Computed values

Within r2SCAN+rVV10, Mg2P2Se6 (R-3, No. 148) is found to have a bulk modulus K of 28 GPa.